DFT results

With r2SCAN, we obtain for Gd-doped monoclinic HfO2 (P21/c) with Gd on 6.25% of cation sites and charge-compensating vacancies on 1.56% of O sites (in-plane lattice fixed to the polar phase's (111) plane at 0% biaxial strain, most stable orientation of this phase, one Hf30Gd2O63 special quasirandom structure) (remark: not checked against measurements; the monoclinic phase is strongly distorted) a relative energy with respect to the ferroelectric Pca2_1 film of 22.1 meV per formula unit.
Calculations on P21/c Hf0.5Zr0.5O2 (in-plane lattice fixed to the polar phase's (101) plane at +3% biaxial strain, most stable orientation of this phase, one Hf16Zr16O64 special quasirandom structure) with r²SCAN+rVV10 (remark: not checked against measurements) yield a relative energy with respect to the ferroelectric Pca2_1 film of -54.6 meV per formula unit.
With HSE06 on r²SCAN+rVV10 geometries, we obtain for monoclinic (P21/c) HfO2 with Sc on 6.25% of the cation sites and compensating vacancies on 1.56% of the O sites (clamped to the polar phase's (111) plane at +1% biaxial strain, in its own lowest orientation, one quasi-random Hf30Sc2O63 cell) (remark: not checked against measurements) a relative energy with respect to the ferroelectric Pca2_1 film of 40.6 meV per formula unit.
With PBEsol, we obtain for antipolar orthorhombic (Pbca) ZrO2 with Ga on 6.25% of the cation sites and compensating vacancies on 1.56% of the O sites (clamped to the polar phase's (001) plane at +3% biaxial strain, in its own lowest orientation, one quasi-random Zr30Ga2O63 cell) (remark: not checked against measurements; the polar phase is strongly distorted) a relative energy with respect to the ferroelectric Pca2_1 film of 1.0 meV per formula unit.